DFT results

- CsRbBr2F12 in R-3m: r²SCAN (remark: doubtful) mean electron mass 3.16 electron masses